DFT results

reaction Al(CH3CH(CH2)CH3)2I* → Al(CH3CH(CH2)CH3)I* + CH3CH(CH2)CH3* on Al/Cu-terminated θ-CuAl2(101) | rev-vdW-DF2 | breaking Al-C bond distance at the TS 2.45 Å | magnitude of the TS imaginary frequency with the slab atoms held fixed 82 1/cm | transition-state net Bader charge of the adsorbate -0.22 e | ZPE correction to the forward barrier -0.02 eV
sixfold-coordinated site on the α-AlF₃ (011̄2) surface, reaction Al(THF)* + THF(g) → Al(THF)2* at a top Al atom (originally bonded to 6 F), 1.92 nm² cell | RPBE//r²SCAN+rVV10 (remark: not checked against measurements; a state may be metastable) | ligand-uptake reaction energy 0.17 eV